First-principles data

- [Cu(C2H3O2)3]²⁻ anion in water, distorted T-shaped, singlet, ligand bound by 3 carboxyl O; ligand, in any protonation state: acetate: ωB97M-V/SMD//B3LYP-D4 with no outer waters smallest Cu–O_carboxyl WBI 0.07, highest Cu–O(carboxyl) Wiberg bond order 0.21